Compound, System, Functional, Remark, Result
interstitial H near the interface of Al2SiO5 on GaN(0001), "5.0 Å into the amorphous Al2SiO5 from interface 1, the Ga face, (0001), of GaN against Al2SiO5, bonded to 1 O at charge +1, bonded to 1 Si at charge -1", HISS, one site in one model; the same calculation in HSE06 missed its lab check, (+1/-1) charge transition level above the VBM of GaN 3.72 eV
"V_Ga close to the coherent Al0.25Ga0.75N/GaN(0001) heterointerface, Al0.25Ga0.75N strained to GaN", "6.2 Å deep in GaN from interface 1, the Ga-polar (0001) face of GaN in contact with Al0.25Ga0.75N, 4-fold N coordinated", HSE, one site in one model; a metastable level; a broken-symmetry spin state; this method missed its lab check, "(+1/0) charge transition level above the VBM of GaN 0.72 eV; trap depth below the GaN conduction band edge, +1/0 transition 2.49 eV; (+1/0) charge transition level above the VBM of Al0.25Ga0.75N 0.99 eV; trap depth below the Al0.25Ga0.75N conduction band edge, +1/0 transition 2.73 eV"
Ge on Ga's site with added H near the interface of Al2O3 on GaN(0001), "depth 3.5 Å in the GaN, Ga-polar (0001) face against Al2O3, interface 1", TASK, one site in one model; a metastable level in HSE06; the same calculation in HSE06 missed its lab check, (+1/0) charge transition level above the VBM of GaN 1.01 eV
N vacancy in the near-interface region of SiO2 on polar-face GaN, "5.9 Å deep in GaN from interface 2, the N-polar (000-1) face of GaN in contact with SiO2, 4-fold Ga coordinated", HISS, one site in one model; not converged with the cell's size; the same calculation in HSE06 missed its lab check, (+3/+1) charge transition level above the VBM of GaN 0.88 eV
interstitial H near the interface of HfO2 on GaN(0001), "5.1 Å into the GaN from interface 2, the N face, (000-1), of GaN against HfO2, bonded to 1 N at charge +1, bonded to 3 Ga at charge -1", HISS, one site in one model; the same calculation in HSE06 missed its lab check, (+1/-1) charge transition level above the VBM of GaN 3.57 eV
V_N–H complex near the Si3N4/polar GaN interface, "interface 1, GaN (0001) (Ga face)/amorphous Si3N4, d = 5.1 Å into the Si3N4", r²SCAN, one site in one model; one charge is only metastable; the passivant doesn't stay bonded at the defect; includes a wider rearrangement of the stack; its rebonding leaves an atom further out short of a bond; its depth differs with its charge; the same calculation in HSE06 missed its lab check, (+1/0) charge transition level above the VBM of GaN 2.48 eV
interstitial H near the interface of pseudomorphic Al0.5Ga0.5N on GaN(0001), "6.3 Å into the Al0.5Ga0.5N from interface 1, the Ga face, (0001), of GaN against Al0.5Ga0.5N, bonded to 1 Ga + 1 N at charge +1, bonded to 1 Al + 2 Ga at charge -1", HSE, one site in one model; its depth differs with its charge; this method missed its lab check, "(+1/-1) charge transition level above the VBM of GaN 2.88 eV; trap depth below the GaN conduction band edge, +1/-1 transition 0.33 eV; (+1/-1) charge transition level above the VBM of Al0.5Ga0.5N 3.11 eV; trap depth below the Al0.5Ga0.5N conduction band edge, +1/-1 transition 1.04 eV"